Calculated properties

At the r2SCANh level, orthorhombic Ga3 In1 P1 Sb3 (space group #25) shows a calculated band gap of 0.63 eV.
At the BLYP level, Ti3BC3 (space group P4/mmm) (on the lattice of Sc3BC3) shows a calculated band gap of 0.00 eV.
According to DFT-r2SCAN, tetragonal Cd2 Mg1 S2 Te1 (space group #119) has a calculated band gap of 1.42 eV.
According to GW (G0W0 from r2SCAN), orthorhombic Mg2 O4 Sn1 Zn1 (space group #25) has a calculated band gap of 2.14 eV.
At the r2SCAN+SOC level, ScTiIr2 (space group Cmmm) (on the lattice of ScHfIr2) shows a calculated band gap of 0.00 eV.
At the WC level, trigonal Ge1 I1 O6 Sc1 (space group #149) (lattice parameters set to ScPbIO6 values) shows a calculated band gap of 0.81 eV.
At the DFT-PBEsol level, tetragonal Co3 Ir5 (space group #123) shows a calculated band gap of 0.00 eV.
According to DFT-HSE06, orthorhombic Ga2 Hf5 N2 Zr1 (space group #38) (lattice parameters set to ZrV5Ga2N2 values) has a calculated band gap of 0.00 eV.
According to WC, trigonal Ge1 Si2 (space group #156) (under uniaxial strain of +1.2% in the [0001] direction) has a calculated band gap of 0.40 eV.
At the rVV10 level, TaMoS3Te (space group P3m1) (+2% biaxial strain in the (0001) plane) shows a calculated band gap of 0.00 eV.
At the DFT-HSE06 level, Rb2K2CdP2 (space group R-3m) shows a calculated band gap of 1.36 eV.
According to DFT-HSE06, orthorhombic Ag1 Cs1 Mg1 S2 (space group #67) has a calculated band gap of 3.39 eV.
According to HSE03, monoclinic Mg1 Mo1 Se4 (space group #15) ((010) in-plane biaxial strain of +3%) has a calculated band gap of 0.37 eV.
According to DD-r2SCANH, cubic Be1 Te4 Zn3 (space group #215) has a calculated band gap of 2.90 eV.
According to DFT-HSE06, tetragonal As2 Cr3 O2 Sr2 (space group #119) (P = 8 GPa) has a calculated band gap of 0.00 eV.
At the DD-RSH-CAM level, hexagonal Ca1 Cd1 O1 S1 (space group #186) (lattice parameters set to CaCdOSe values) shows a calculated band gap of 3.43 eV.
At the HSE06+D3(BJ) level, trigonal Hf1 S1 Se1 (space group #156) ((0001) in-plane biaxial strain of -4.5%) shows a calculated band gap of 0.59 eV.
At the MN15-L level, α-mercury(II) sulfide (strained +2.25% in shear between [0001] and [1-100]) shows a calculated band gap of 2.25 eV. Experimentally, unstrained HgS (hexagonal, P3121) has a band gap of 2.0 eV (300 K).
At the HSEsol+SOC level, orthorhombic Au1 Ca2 Cu1 (space group #38) shows a calculated band gap of 0.00 eV.
According to r2SCAN+rVV10, monoclinic Mg1 Pb2 S2 Sn1 Te2 (space group #10) has a calculated band gap of 0.00 eV.
At the DFT-HSE06 level, tetragonal Be1 Sb2 Sn1 (space group #122) shows a calculated band gap of 0.60 eV.
According to CAM-B3LYP, rhombohedral ordered In0.25Ga0.75As (space group #160) has a calculated band gap of 2.98 eV. Experimentally, In0.25Ga0.75As (alloy, F-43m) has a band gap of 1.18 eV (film, strained on GaAs, optical measurement).
According to DFT-HSE06, orthorhombic As1 Ga3 In1 N1 P2 (space group #25) ((001) in-plane biaxial strain of -3%) has a calculated band gap of 0.52 eV.
According to r2SCANh, rhombohedral ordered CdS0.2Se0.8 (space group #160) has a calculated band gap of 1.60 eV.